- wurtzite AlN alloyed with Ga at 16.7% of the cation sites, cell and ions relaxed to zero stress, single Al40Ga8N48 SQS cell: DFT (PBEsol) longitudinal sound speed along c at open circuit 10.14 km/s
- gas-phase reaction CH3NCH2 → CH2N + CH3: a collision-limit estimate on CCSD(T)//PBE0-D3(BJ) with Lindemann falloff (remark: not checked against measurements) log10 of an upper bound on the rate constant in s⁻¹ (300 °C, in 100 Pa of N2) -10.9
- the Sc-rich antiphase boundary on (2 1 0) with displacement vector 1/2[1 -1 1] in CsCl-type ScAl: r²SCAN + Landauer transport (remark: this method missed its lab check on pure metals' clean boundaries; without spin, though a magnetic state lies lower) specific resistance 2.87 fΩ m², mean electron reflection probability 52.4 %, Landauer conductance per area 0.1825 ×10¹⁵ S/m²
- amorphous Si2N2O slab bearing NH2 (1.7 nm⁻²), OH (3.4 nm⁻²) and NH (3.4 nm⁻²), (cyclopentadienyl)tris(dimethylamido)hafnium adsorbed, in-plane cell area 1.18 nm², pressure of the gas 10 Pa: transition-state theory on rev-vdW-DF2//r²SCAN+rVV10 (remark: not checked against measurements; one patch of a glass that a learned potential made; the slab has a lower form) log10 of the equilibrium fractional coverage by the intact molecule, ignoring reactions (250 °C) -7.9
- β-gallium oxide, H–Al defect pair (H_i–Al_Ga), charge +1, at a 6-fold site of Ga, Cs symmetry, local vibrational mode: the highest of 2, mainly a stretch of O-H: HSE06 at r²SCAN's lattice harmonic wavenumber 3698 cm-1
- rutile tin dioxide (P42/mnm), vanadium-on-Sn substitution, N_defect = 1e20 cm^-3, charge state +1, free-carrier scattering omitted: r²SCAN + T-matrix and Boltzmann transport (remark: this method missed its lab check on dopants that give free carriers; the defect's scattering is probably a little low; the change in the bonds probably reaches beyond the atoms calculated) lattice thermal conductivity at 300 K (perpendicular to c) 32.1 W/(m K), lattice thermal conductivity at 300 K (along c) 45.2 W/(m K)
- ZnInGaO4 (indium gallium zinc oxide) (R3m), Cr-on-Zn substitution, ordered approximant, q = +2 defect with 2 unpaired e⁻: DFT (PBEsol) (remark: its small supercell probably lowers the symmetry) on-site force constant of Cr (softest direction) 19.7 eV/Å², on-site force constant of Cr (intermediate direction) 33.0 eV/Å², on-site force constant of Cr (stiffest direction) 33.0 eV/Å²
- a-SiO2 (4.1 OH/nm²), band of the Si-H stretch of SiH3 bonded to O (the lower in wavenumber of 2 such; one mode per cell) at the reacting site after the step O-H* + SiH3(NiPr2) → O-SiH3* + HNiPr2, simulation cell of 1.5 nm²: DFT (PBEsol) (remark: such values missed their lab check in r2SCAN+rVV10; one small patch, and a learned potential made the glass; the product may have lower forms) harmonic wavenumber 2089 cm-1
- normal In-O bond near the interface of a-HfO2 on a-InGaZn4O7, 0.7 Å into the amorphous InGaZn4O7 from interface 2, total charge 0, reaction: among the atoms of In-O + H2O, a step that breaks Zn-O, O-Hf, Hf-O, Hf-O and O-H and forms In-O, Zn-O, Hf-O and O-H: RPBE (remark: one path at one site in one model; a more direct path may be much lower; not checked against measurements) forward barrier 0.38 eV, reverse barrier 0.49 eV
- aqueous species CrF3(H2O)⁻, square planar, quintet: ωB97M-V/SMD//B3LYP-D4 with no outer waters intrinsic atomic orbital charge on Cr 1.25 e, mean intrinsic atomic orbital charge per F ligand -0.79 e, intrinsic atomic orbital charge on the water ligand 0.12 e, intrinsic atomic orbital charge on the most positive H 0.433 e, spin population on Cr 3.88
- isolated neutral Cd–Sn atom pair, lowest-lying state found, unrestricted orbitals: scalar-relativistic r²SCAN expectation value of S² (0.8 Å apart) 0.00, expectation value of S² (0.9 Å apart) 0.00, expectation value of S² (1 Å apart) 0.00, expectation value of S² (1.1 Å apart) 0.00, expectation value of S² (1.2 Å apart) 2.01, expectation value of S² (1.3 Å apart) 2.01
- ferroelectric lithium niobate, Zn interstitial: hybrid DFT (HSE06) (remark: the guest may have taken a host atom's site) distance from the Zn atom to its nearest neighbour, O (charge +2) 2.00 Å, distance from the Zn atom to its nearest neighbour, O (charge +1) 2.00 Å
- amorphous Ga-Zn oxide (Ga:Zn = 1:5), Zn atom (neighbours O at 1.92, 1.96, 1.97 and 2.06 Å; nearest metal Zn at 2.77 Å; 4.67 Å from the defect) at an O vacancy (charge +1; the missing O was bonded to 4 Zn; nearest metals Zn at 1.8 Å, Zn at 2.0 Å, Zn at 2.2 Å, Zn at 2.7 Å and Zn at 3.6 Å): LAK on r²SCAN geometries (remark: a learned potential made the glass; this form is never the stable one in HSE06) net s spin on the atom (in its PAW sphere) 0.002 electrons, net p spin on the atom (in its PAW sphere) 0.002 electrons, net d spin on the atom (in its PAW sphere) 0.001 electrons
- CuAu-I GaAlAs2, Ge-on-As substitution, ordered alloy, elemental reference states for all atomic chemical potentials: r²SCAN with HSE06 band edges (remark: not checked against measurements) formation energy with Fermi level in mid gap 1.36 eV, most stable charge with Fermi level in mid gap -1 e
- amorphous Si3N4 with surface densities of 4.3 NH2 and 4.3 NH per nm², acetylacetone (enol) adsorbed, in-plane cell area 1.16 nm², pressure of the gas 10 Pa: transition-state theory on optB88-vdW//r²SCAN+rVV10 (remark: not checked against measurements; one patch of a glass that a learned potential made; the slab has a lower form) log10 of the equilibrium fractional coverage by the intact molecule, ignoring reactions (250 °C) -6.0
- Cp adsorbates on Al3Ti(110) with Al termination, A = 1.87 nm²: rev-vdW-DF2 work function (3.7 per nm²) 4.17 eV, mean Bader charge per adsorbate (3.7 per nm²) -0.74 e, work function (4.3 per nm²) 4.16 eV, mean Bader charge per adsorbate (4.3 per nm²) -0.74 e, work function (5.4 per nm²) 4.37 eV
- pseudomorphic Hf on bare MgO(100): DFT (PBEsol) (remark: the same calculation in r2SCAN+rVV10 missed its lab check on wetting) energy per atom to add monolayer 1 from the unstrained bulk metal (negative if it wets) 1.51 eV, energy per atom to add monolayer 2 from the unstrained bulk metal -0.32 eV, energy per atom to add monolayer 3 from the unstrained bulk metal 0.10 eV, change in surface energy from the first monolayer, against the bulk metal 2.74 J/m², binding energy per atom of the first monolayer against free atoms (positive if bound) 5.55 eV
- amorphous In-Ga-Zn oxide (In:Ga:Zn = 1:3:2), Ga atom (with a share of the trapped electrons; neighbours O at 1.83, 1.97 and 2.02 Å; nearest metal In at 2.64 Å; 2.2 Å from the defect) at an O vacancy holding one H (charge -1; as H on metal; the missing O was bonded to 1 In and 3 Ga; nearest metals Ga at 1.8 Å, Ga at 2.2 Å, In at 2.2 Å, Ga at 2.4 Å and Ga at 3.0 Å): LAK on r²SCAN geometries (remark: such values missed their lab check; a learned potential made the glass; metals trap two of the electrons, and in HSE06 such forms are almost never as stable as charge +1; includes a lasting rearrangement of the glass) quadrupole coupling C_Q of ⁷¹Ga -33.0 MHz, field-gradient asymmetry η 0.37
- surface reaction cyclo[CH(SiCl2)CHCHCHCH](ads) → Cp(ads) + SiCl2(ads) on Si-terminated PtSi(011) in the b < a < c setting: rev-vdW-DF2 Si-C distance in the transition state (breaking bond) 2.55 Å, magnitude of the transition state's imaginary frequency (rigid slab) 204 cm-1, net Bader charge on the adsorbate in the transition state -0.97 e, zero-point correction to the forward barrier -0.07 eV
- an adlayer of CH3 on Al-terminated θ-CuAl2(001), 1.46 nm² cell: RPBE//rev-vdW-DF2 (remark: not checked against measurements) mean adsorption energy per adsorbate (negative if bound) (0.7 per nm²) -1.95 eV, mean adsorption energy per adsorbate (negative if bound) (2.7 per nm²) -1.96 eV, mean adsorption energy per adsorbate (negative if bound) (5.5 per nm²) -1.89 eV, mean adsorption energy per adsorbate (negative if bound) (8.2 per nm²) -1.68 eV, mean adsorption energy per adsorbate (negative if bound) (9.6 per nm²) -1.46 eV
- monoclinic (P21/c) HfO2 with Lu on 12.5% of the cation sites and Ta on 12.5% of the cation sites, stress-free, one quasi-random Hf24Lu4Ta4O64 cell: DFT (r2SCAN) (remark: not checked against measurements) energy relative to the polar Pca21 phase -48.3 meV per formula unit
- [Ga(C2H4NO2)(H2O)4]²⁺ complex in water, octahedral, singlet, ligand bound by 1 amine N and 1 carboxyl O; ligand, in any protonation state: glycinate: B3LYP-D4/C-PCM with no outer waters highest harmonic wavenumber 3794 cm-1
- gas-phase reaction Mo(NtBu)2(NMe2)2 + H2 → Mo(NtBu)2H(NMe2) + HNMe2: transition-state theory on ωB97M(2)//PBE0-D3(BJ) (remark: not checked against measurements) log10 of the rate per molecule in s⁻¹ under 100 Pa of the co-reactant (200 °C) -9.8, log10 of the rate per molecule in s⁻¹ under 100 Pa of the co-reactant (300 °C) -7.5, log10 of the rate per molecule in s⁻¹ under 100 Pa of the co-reactant (400 °C) -5.8
- Cu2O(100) model of the Cu native oxide, with 5.6 bridging OH sites per nm², reaction MoOCl4 → MoOCl3* + Cl*, supercell area of 1.43 nm²: r²SCAN+rVV10 (remark: this method missed its lab check on barriers; a spin crossing wasn't calculated) transition-state energy (relative to the separated reactants) -2.28 eV
- bare Si(100), with buckled dimers (p(2×2)) versus amorphous Si3N4 with 4.3 NH2 and 4.3 NH per nm², initial uptake of BCl3 with no inhibitor, p_precursor = 10 Pa: transition-state theory on HSE06-D3(BJ)//r²SCAN+rVV10 (no better than guessing on published processes) (remark: r2SCAN+rVV10 missed its lab check on sticking probabilities; first steps on ideal surfaces, not a film's selectivity; one patch of a glass that a learned potential made; the slab has a lower form; this approach missed its lab check on selectivity; uptake on bare Si may be too high) log10 of the uptake rate on bare Si over that on Si3N4 (400 °C) 0.0, log10 of the uptake rate on bare Si over that on Si3N4 (500 °C) -0.9
- amorphous In-Zn-O with In:Zn = 1:1, O atom (bonded to 3 In and 1 Zn; 3.65 Å from the defect) at an O vacancy (charge +2; the missing O was bonded to 4 In; nearest metals In at 2.1 Å, In at 2.3 Å, In at 2.6 Å, In at 2.7 Å and Zn at 3.0 Å): DFT (r2SCAN) (remark: not checked against measurements; a learned potential made the glass; includes a lasting rearrangement of the glass; without the cell's charged background, about 0.2 eV higher per unit of positive charge; with the core hole its sign may differ) initial-state O 1s binding-energy shift (relative to its element's mean in the defect-free film) 0.13 eV, initial-state O 1s binding-energy shift (relative to the same atom without the defect) 0.07 eV
- wurtzite-type AlN with calcium substituted on 4.17% and tin on 4.17% of the cation sites, single-domain, fully relaxed Al44Ca2Sn2N48 supercell, one special quasi-random structure: r²SCAN+rVV10 clamped-ion piezoelectric constant e33 -0.44 C/m², internal-strain part of the piezoelectric constant e33 1.99 C/m², clamped-ion elastic constant C33 448 GPa
- surface reaction CH3C(C)O* + O* ⟶ CH2C(C)O* + OH* on the Ru(10-15) slab: RPBE//rev-vdW-DF2 (remark: not checked against measurements) reaction energy (each species adsorbed separately) 0.03 eV
- gas-phase silylation Ti(N(CH3)2)3Cp + SiH4 → Ti(N(CH3)2)2(SiH3)Cp + HN(CH3)2: transition-state theory with Eckart tunneling on ωB97M-V//ωB97X-D3(BJ) (remark: not checked against measurements) log10 of the rate constant in cm³ molecule⁻¹ s⁻¹ (100 °C, high-pressure limit) -31.4, log10 of the rate constant in cm³ molecule⁻¹ s⁻¹ (200 °C, high-pressure limit) -27.6, log10 of the rate constant in cm³ molecule⁻¹ s⁻¹ (300 °C, high-pressure limit) -25.1, log10 of the rate constant in cm³ molecule⁻¹ s⁻¹ (400 °C, high-pressure limit) -23.3
- gas-phase abstraction Ru(cymene)(tmm) + CH3 → Ru(cyclo[C(C(CH3)2)CHCHC(CH3)CHCH])(tmm) + CH4, cymene: p-cymene, tmm: trimethylenemethane: transition-state theory with Eckart tunneling on ωB97M-V//ωB97X-D3(BJ) (remark: not checked against measurements) log10 of the rate constant in cm³ molecule⁻¹ s⁻¹ (100 °C, high-pressure limit) -17.6, log10 of the rate constant in cm³ molecule⁻¹ s⁻¹ (200 °C, high-pressure limit) -16.8, log10 of the rate constant in cm³ molecule⁻¹ s⁻¹ (300 °C, high-pressure limit) -16.2, log10 of the rate constant in cm³ molecule⁻¹ s⁻¹ (400 °C, high-pressure limit) -15.7
- gas-phase reaction CpH → Cp + H: a collision-limit estimate on ωB97M-V//PBE0-D3(BJ) with Lindemann falloff (remark: not checked against measurements) log10 of an upper bound on the rate constant in s⁻¹ (300 °C, in 100 Pa of N2) -13.9
- amorphous In-Ga-O with In:Ga = 1:1, O atom (bonded to 1 In and 2 Ga; 3.84 Å from the defect) at an O vacancy holding two H (charge +2; as one H on metal and a hydroxyl; the missing O was bonded to 1 In and 2 Ga; nearest metals Ga at 1.6 Å, In at 2.1 Å, Ga at 2.7 Å, Ga at 3.0 Å and In at 3.2 Å): DFT (r2SCAN) (remark: not checked against measurements; a learned potential made the glass; without the cell's charged background, about 0.2 eV higher per unit of positive charge; with the core hole its sign may differ) initial-state O 1s binding-energy shift (relative to its element's mean in the defect-free film) -0.40 eV, initial-state O 1s binding-energy shift (relative to the same atom without the defect) 0.29 eV